First-principles data

α-Al2O3 (R-3c), vacancy of O next to a vacancy of O, charge +1, spin 1/2, about Ci symmetry, nucleus: Al with 4 O at 1.85 to 1.97 Å, 3.27 Å from the atom with the most spin, mean of 2 alike
functional: PBEsol on HSE06 geometries
remark: the isotropic part lacks core polarization
isotropic ²⁷Al hyperfine coupling a: -38.6 MHz
axial ²⁷Al hyperfine coupling b (A∥ = a + 2b): 9.32 MHz

aluminium nitride (AlN), P-for-Al substitution (P_Al), charge -3, spin 1/2, about C1 symmetry, nucleus: Al with 4 N at 1.85 to 1.90 Å, 5.64 Å from the atom with the most spin
functional: DD-PBE0 on HSE06 geometries
remark: this charge is never the stable one; rough, as it's sensitive to the k-mesh; the isotropic part lacks core polarization
isotropic ²⁷Al hyperfine coupling a: 9.57 MHz
axial ²⁷Al hyperfine coupling b (A∥ = a + 2b): 0.27 MHz